| Formula | Symmetry | Functional | Result |
|---|---|---|---|
| SrPdBi | P63/mmc | r²SCAN+rVV10 | reflectance (450 nm) 47 %; reflectance (550 nm) 41 %; reflectance (633 nm) 42 %; reflectance (650 nm) 41 % |
| hexagonal YPd6P4 | P-6m2, hexagonal | r²SCAN | width of hyperbolic range 0.00 eV; mean interband ε2 from 800 to 2500 nm 39 |
| trigonal ZrTaTe4 | P-3m1, trigonal | r²SCAN+rVV10 | reflectance (450 nm) 26 %; reflectance (550 nm) 30 %; reflectance (633 nm) 43 %; reflectance (650 nm) 44 % |
| monoclinic SrAgP2O7 | P2_1/c, monoclinic | r²SCAN | electron density of states mass 18 m_e; effective density of conduction states at 300 K 1.9e+21 per cm³; distance to the next conduction band of its spin 0.02 eV; hole mass 29 m_e; hole density of states mass 12 m_e; effective density of valence states at 300 K 1e+21 per cm³ |